B2 FeCo in Pm-3m, at 300 K by DFT-r2SCAN -> median mean free path of heat carriers 66 nm, median group velocity of heat-carrying phonons 2.9 km s⁻¹, median relaxation time of heat-carrying phonons 20 ps
FLa2NSe in C2/m, 300 K by DFT-r2SCAN -> cubic-to-harmonic force ratio in percent at classical thermal displacements 15, percentage contribution of four-phonon processes to the scattering of heat-carrying phonons 11, Wigner coherence term as a percentage of total κ_L 5
rhombohedral chromic sulfide in R-3 by DFT-r2SCAN -> slope of ω(P) for the highest-energy phonon 6.0 cm-1/GPa, mode Grüneisen parameter γ(ω_max) 1.21, min. Grüneisen γ (modes ≥ 50 cm-1) 0.0, bulk modulus (K) 73 GPa
CaMg2 in P63/mmc by DFT-r2SCAN -> average on-site harmonic force constant for calcium 42 N/m, average on-site harmonic force constant for magnesium 46 N/m
CsS2Tm in R-3m, 600 K by r2SCAN+rVV10 -> phonon thermal conductivity 1.9 W/m·K, isotopically pure lattice thermal conductivity 1.9 W/m·K, lattice thermal conductivity of a polycrystal with 100 nm grains 1.5 W/m·K, thermal diffusivity α (lattice only) 1.3 mm²/s, volumetric heat capacity at constant volume 1.48 MJ/(m³ K), mode-heat-capacity-weighted average anharmonic linewidth as a percentage of frequency 3.9
LaHfTaO6 in P-31c by DFT-r2SCAN -> u_rms of La along c at 298 K 0.070 Å, rms displacement of La perpendicular to c at 298 K 0.093 Å, u_rms of Hf along c at 298 K 0.087 Å, rms displacement of Hf perpendicular to c at 298 K 0.064 Å, u_rms of Ta along c at 298 K 0.080 Å, rms displacement of Ta perpendicular to c at 298 K 0.062 Å
C49 hafnium disilicide in Cmcm by DFT-r2SCAN -> elastic compliance S11 at 0 K 4.89 1/TPa, elastic compliance S22 at 0 K 6.53 1/TPa, elastic compliance S33 at 0 K 4.05 1/TPa, elastic compliance S12 at 0 K -1.60 1/TPa, elastic compliance S13 at 0 K -1.16 1/TPa, elastic compliance S23 at 0 K -1.13 1/TPa
K3ScP2 in Ibam by r2SCAN+rVV10 -> mean vibrational wavenumber of the K sublattice 104 cm^-1, mean vibrational wavenumber of the Sc sublattice 221 cm^-1, mean vibrational wavenumber of the P sublattice 207 cm^-1
Cd2MgO3 in Cc by DFT-r2SCAN -> phonon cut-off frequency ν_max 586 cm^-1, zone-center wavenumber ν_LO of the highest longitudinal mode 586 cm^-1, average phonon frequency 305 cm^-1, Debye temperature from the first moment of the phonon density of states 585 K, largest phonon DOS gap 38 cm^-1, phonon zero-point energy E_ZP 56.8 meV/atom
Mg3N6TiZr2 in C2/m, conduction electrons by r2SCAN+SOC (remark: The undoped crystal's own electrons and holes change the coefficient by 10 μV/K or more up to 10¹⁸ per cm³ at 900 K, and the second set's often at heavier doping and lower temperature too. Those values hang on the gap, and on giving electrons and holes the same relaxation time. r2SCAN usually makes a gap too narrow. HSE06 gives these bands a gap of 1.72 eV) -> Seebeck coefficient (1e+18 cm⁻³ doping, 900 K) -627 μV K⁻¹, Seebeck coefficient (1e+19 cm⁻³ doping, 900 K) -463 μV K⁻¹, Seebeck coefficient (1e+20 cm⁻³ doping, 900 K) -270 μV K⁻¹, Seebeck coefficient (1e+21 cm⁻³ doping, 900 K) -102 μV K⁻¹
O12TeTl6 in R-3 by r2SCAN+SOC (remark: The undoped crystal's own electrons and holes change the coefficient by 10 μV/K or more up to 10²⁰ per cm³ at 300 K, up to 10²¹ at 600 K and up to 10²¹ at 900 K, and the second set's often at heavier doping and lower temperature too. Those values, of which some even have their sign reversed, hang on the gap, and on giving electrons and holes the same relaxation time. r2SCAN usually makes a gap too narrow. HSE06 gives these bands a gap of 0.81 eV; The holes are so heavy that they may hop rather than move in bands, which the calculation assumes) -> S_a (undoped, 300 K) -130 μV K⁻¹, S_a (undoped, 600 K) -102 μV K⁻¹, S_a (undoped, 900 K) -95 μV K⁻¹, thermopower S (undoped, c direction, 300 K) -120 μV K⁻¹, thermopower S (undoped, c direction, 600 K) -95 μV K⁻¹, thermopower S (undoped, c direction, 900 K) -90 μV K⁻¹
monoclinic lanthanum orthoborate by DFT-r2SCAN (remark: without LO-TO splitting) -> highest phonon wavenumber at q = 0 (without LO–TO splitting) 1273 cm^-1